First-principles data

We ran r²SCAN on an In atom (bonded to 5 O; 2.70 Å from the defect) at interstitial H (charge +1; as a hydroxyl; nearest metals Ga at 2.5 Å, Zn at 2.6 Å, Ga at 2.7 Å, In at 2.7 Å and In at 2.8 Å) in amorphous In-Ga-Zn oxide (In:Ga:Zn = 1:1:2) (remark: such values missed their lab check, which had only other elements; a learned potential made the glass; includes a lasting rearrangement of the glass) and found that its ¹¹⁵In quadrupolar coupling constant C_Q is 299 MHz and its quadrupole asymmetry parameter η is 0.57.
When charge-compensated Sc-doped tetragonal Hf0.75Zr0.25O2 (P42/nmc) with Sc on 12.5% of cation sites and vacancies on 3.12% of O sites (fully relaxed, single Hf21Zr7Sc4O62 SQS) is calculated with r²SCAN (remark: the same calculation in r2SCAN+rVV10 missed its lab check), the total energy relative to the ferroelectric orthorhombic phase (Pca21) is 17.1 meV per formula unit.
We ran DD-r²SCAN on an In_i center in indium phosphide (InP) (ground-state structure at each charge state q) and found that its V_rel (q = +1, EF = VBM) is 31.5 Å3, its V_rel (q = +1, EF = CBM) is 45.6 Å3, its strain derivative of the defect formation energy, dE_f/dε, for biaxial tension in the (001) plane, q = +1, EF at the VBM is -127 meV/% and its strain coefficient of the formation energy for uniaxial stress along [110], tension positive, charge state q = +1, EF = VBM is -63 meV/%.
When a Si dangling bond (backed by three Si, a centre of the Pb family) near the interface of SiO2 on Si(001) (model 3) (0.9 Å into the Si from interface 1, total charge 0, reaction: Si-H + NH3 → Si-NH2 + H2) is calculated with r²SCAN (remark: one path at one site in one model; only H's modes are counted, with one too many at the saddle; not checked against measurements), the zero-point energy contribution to the forward reaction barrier for hydrogen (¹H) is -0.085 eV, the forward-barrier shift from zero-point motion with deuterium is -0.060 eV, the zero-point energy correction to the reverse barrier for hydrogen is 0.076 eV, the ZPVE correction to the reverse reaction barrier with D is 0.053 eV, the zero-point energy of the products minus that of the reactants, with hydrogen is -0.160 eV and the difference in zero-point energy between products and reactants, with deuterium is -0.113 eV.
We ran rev-vdW-DF2 on gaseous CuC14H25N2O in the saturated vapor over solid Cu2(C14H25N2O)2 (C14H25N2O has SMILES COC(=NC1CCCCC1)[N-]C1CCCCC1) (molecular crystal, space group P21/c, 2 formula units per primitive cell) (remark: this method missed its lab check on differences between like compounds; melting and decomposition are ignored; this method overstates metal-organics' vapor pressures, on average over tenfold; a very soft mode may overstate the entropy and pressure; this functional's sublimation energies depend on the pseudopotentials) and found that its mol. frac. at temp. where VP is 1 Torr is 2.6e-16.
When vanadium substituting for Hf in hafnon (hafnium silicate) is calculated with G0W0 from r²SCAN + r²SCAN relaxation energies (remark: less sure for a partly filled d or f shell; the host's gap may be too narrow; not converged with the cell's size; not checked against measurements), the transition level ε(+1/0) measured from the VBM is 1.98 eV.
We ran r²SCAN+rVV10 on Cl/Ru(10-10) with 6.5 Cl atoms nm⁻² adsorbed on the originally clean surface (A = 0.92 nm² per surface cell) (remark: r2SCAN+rVV10's magnetism here may be an artefact; this method missed its lab check on level shifts) and found that its vacuum level relative to the Fermi level is 5.09 eV and its work function change upon surface modification is 0.23 eV.
When Al(CH3)3 adsorbed on Al-terminated θ-CuAl2(001) precovered with 1.1 iPr-amd per nm² (1.83 nm² cell, iPr-amd: N,N'-diisopropylacetamidinate) is calculated with optB88-vdW//rev-vdW-DF2 (remark: the same calculation in rev-vdW-DF2 missed its lab check on clean surfaces; the clean surface's cell may differ in width), the change in adsorption energy relative to the clean surface (positive = weaker binding) is -0.06 eV.
When an O vacancy near the interface of amorphous HfO2 on monolayer WSe2 (6.3 Å into the amorphous HfO2 from interface 1, at a site bonded to 3 Hf) is calculated with r²SCAN+rVV10 (remark: one site in one model; shallow levels aren't counted; a nearby site is lower; a lower state of another sort isn't counted; includes a wider rearrangement of the stack; a lower structure may be missing), the charge state of lowest formation energy for EF from Ev to Ec of monolayer WSe2 is 2 e.
When a S_As-V_Ga pair in gallium arsenide (GaAs) (defect charge 0, point group C3v) is calculated with HSE06 at r²SCAN's lattice (remark: the ground state's spin is unsure; another spin is lower in r2SCAN), the average S–Ga bond length (3 bonds of the defect S, 64-site supercell, single k-point) is 2.378 Å.
When a Ge dangling bond (backed by two Ge and one O) with added Cl (charge 0; 0.1 Å into the amorphous HfO2 from the interface; nearest its centre are Cl at 1.1 Å, Ge at 1.1 Å and O at 2.2 Å) in a stack of HfO2 on Ge(001) is calculated with PBEsol on HSE06 geometries (remark: atoms' shifts narrowly missed their lab check; one small model of the interface), the initial-state contribution to the defect-induced Ge 2p binding-energy shift of an atom 4.0 Å from the defect's center is -0.04 eV, the initial-state contribution to the defect-induced O 1s binding-energy shift of an atom 4.3 Å from the defect's center is 0.01 eV, the initial-state contribution to the defect-induced Hf 4f binding-energy shift of an atom 4.3 Å from the defect's center is -0.03 eV, the initial-state contribution to the defect-induced O 1s binding-energy shift of an atom 4.4 Å from the defect's center is -0.01 eV, the initial-state contribution to the defect-induced Ge 2p binding-energy shift of an atom 4.5 Å from the defect's center is 0.00 eV and the initial-state contribution to the defect-induced Ge 2p binding-energy shift of an atom 4.6 Å from the defect's center is 0.03 eV.
When a Hf_Al-Hf_Al pair in sapphire (alumina) (charge 0, spin 1, about Ci symmetry, nucleus: Hf with 6 O at 2.05 to 2.17 Å, part of the defect and with the most spin, mean of 2 alike) is calculated with HSE (remark: hardly checked against measurements for such a metal; the ground state is unsure; the orbital term is left out, and may be large; the isotropic part lacks core polarization), the ¹⁷⁷Hf principal hyperfine coupling constant (smallest in magnitude) is 6.20 MHz, the intermediate-magnitude principal value of the ¹⁷⁷Hf hyperfine tensor is 8.05 MHz and the ¹⁷⁷Hf principal hyperfine coupling constant (largest in magnitude) is 30.9 MHz.
When a Mg_Si-Si_N pair in beta-silicon nitride (space group P63/m, hexagonal) (charge -1, C1 symmetry, local vibrational mode: the 2nd highest of 6, mostly of atoms other than the defect's Mg) is calculated with r²SCAN (remark: the structure may be metastable in r2SCAN), the Δω_harm (¹⁴N → ¹⁵N at an N site 1.92 Å from the defect Mg) is -21.9 cm⁻¹.
When the aqueous oxidation of the Si-Ge bond of SiH2(GeH3)-GeH3 (a cluster model of SiGe) by HOCl (3 further explicit waters, etchant at 1 mol/L, one-step oxidation) is calculated with ωB97M-V/SMD//B3LYP-D4 (remark: this method missed its lab check; only the oxidant's O transfer was searched, and its Cl transfer may be much faster; ωB97M-V's barriers for Ge and SiGe are far above those from measured etch rates), the largest free energy barrier at 25 °C measured from the reactants or any preceding minimum is 105.9 kJ mol⁻¹, the log10 of the per-bond transition state theory rate in s⁻¹ at 25 °C in 1 M etchant is -5.8 and the common logarithm of the per-bond second-order rate constant k2 in L mol⁻¹ s⁻¹ (Eyring theory, 25 °C, infinite dilution) is -5.8.
We ran DD-r²SCAN on a B_Al-V_N pair in aluminum nitride (AlN) (N↑ − N↓ equivalent to 1 μB at q = -2 and 0 μB at q = -3, higher-lying local minimum at q = -2) (remark: it has rearranged away from the named sites; one charge is never the lowest (negative U); the same atoms are lower as another defect; such values missed their lab check) and found that its Eem for electron capture at q = -2 (vertical, if radiative) is 0.09 eV, its vertical optical transition energy for electron ionization at q = -3 is 2.03 eV, its vertical emission energy for recombination of a valence band hole with the defect in charge state -3 is 4.62 eV and its vertical photoionisation energy for hole release from charge state -2 is 6.56 eV.
When polar orthorhombic HfO2 (space group 29) with cation-site Ba at 6.25% and compensating O vacancies on 3.12% of the O sublattice (Hf30Ba2O62 SQS (one configuration), (111) film, in-plane strain -2% biaxial, single domain, long axis labelled 1, polarization axis labelled 3 with its sense taken from the fluorite parent) is calculated with LDA (remark: not checked against measurements), the piezoelectric constant e33 is -2.30 C/m², the piezoelectric constant e31 is -1.20 C/m², the piezoelectric constant e32 is -2.01 C/m², the piezoelectric constant e15 is -0.21 C/m² and the piezoelectric constant e24 is 0.52 C/m².
When an O atom (bonded to 1 Si at 1.56 Å and 1 Al at 1.73 Å with an angle of 163°; 3.3 Å from the defect's centre; 2.7 Å into the amorphous Al2SiO5 from the interface at the Ga face (0001) of GaN) at a Ga dangling bond (backed by three N) with added F (charge 0; 0.2 Å into the GaN from the interface at the Ga face (0001) of GaN) in a stack of Al2SiO5 on GaN(0001) is calculated with HSE06 ΔSCF (remark: atoms' shifts narrowly missed their lab check; one small model of the interface), the EB − ⟨EB⟩ for O 1s (average taken inside the amorphous Al2SiO5 without the defect) is -0.76 eV.
When a surface Co atom (bonded to 9 Co, and to Cl and Ge of the adsorbate; 0.1 Å above the adsorbate-free surface's top heavy atom; one of 2 alike) beside reacted GeCl4 (split into Ge (on Co) and 4 × Cl (on Co)) on adsorbate-free Co (0001) facet (adsorption density 1.19 nm⁻²) is calculated with r²SCAN+rVV10 (remark: other products may be lower), the d_min(Co–Co) is 2.42 Å, the longest Co–Co bond is 2.52 Å, the surface–adsorbate Co–Cl bond length is 2.40 Å and the surface–adsorbate Co–Ge bond length is 2.66 Å.
We ran HSE06 on r²SCAN geometries on anatase TiO2 (I41/amd) with Ce at 6.25% of the Ti positions and a dopant density of 1.8 × 10²¹ /cm³ (neutral dopants in a periodic supercell, undoped r2SCAN lattice parameters, without SOC) (remark: not checked against measurements) and found that its root-mean-square matrix element for electron scattering by dopants, multiplied by the cell volume, at wavevector transfer 0.66 Å⁻¹ and 0.12 eV from the band edge is 62 eV Å³.
When the gas-phase reaction SiF2(NH2)2 + NH3 → SiF(NH2)3 + HF is calculated with PBE0-D3(BJ)//ωB97X-D3(BJ) (remark: the same calculation in ωB97M-V missed its lab check on activation energies; the saddle lies below the separated products), the enthalpic barrier at 298 K from infinitely separated reactants along the singlet reaction path is 68.9 kJ mol⁻¹.
We ran HSE06 on r²SCAN geometries on an O atom (bonded to 1 In and 2 Ga; 3.34 Å from the defect) at an O vacancy holding one H (charge -1; as H on metal; the missing O was bonded to 3 In; nearest metals In at 2.1 Å, In at 2.6 Å, In at 2.6 Å, Ga at 2.6 Å and Ga at 3.1 Å) in amorphous 2:1:3 indium-gallium-zinc oxide (remark: such values missed their lab check; a learned potential made the glass; the structure isn't a minimum in HSE06; it may ionize in a larger cell; metals trap two of the electrons, and in HSE06 such forms are almost never as stable as charge +1) and found that its C_Q(¹⁷O) is 4.05 MHz.
We ran TASK on a regular Si-Si bond with added 2 F near the interface of SiO2 on relaxed Si0.25Ge0.75(001) (within Si0.25Ge0.75, 0.7 Å from interface no. 2) (remark: one site in one model; shallow levels aren't counted) and found that its defect charge q stable over the whole Si0.25Ge0.75 bandgap is 0.00 e.
We ran HSE on a Mn_Ga-Si_Ga pair in gallium nitride (GaN) (charge 0, spin 5/2, about Cs symmetry, nucleus: Ga with 4 N at 1.90 to 2.03 Å, 3.17 Å from the atom with the most spin, mean of 2 alike) and found that its ⁶⁹Ga quadrupole coupling constant is 17.2 MHz, its η is 0.78, its integrated spin magnetization in the atom's Voronoi volume is 0.007 electrons, its local s-channel spin population (PAW-sphere projection) is 0.002 electrons, its p-orbital spin population in the atom's PAW sphere is 0.002 electrons and its integrated d spin density inside the atomic PAW sphere is 0.002 electrons.
When SiH3SiH2SiH2 adsorbed on Si-terminated PtSi(011) (axes b < a < c) precovered with 3.8 CH3 per nm² (lateral cell area: 1.58 nm²) is calculated with rev-vdW-DF2 (remark: this method missed its lab check on clean surfaces), the reaction energy of formation from gaseous SiH4 and gaseous H2 is -1.07 eV and the change in adsorption energy relative to the clean surface (positive = weaker binding) is -0.02 eV.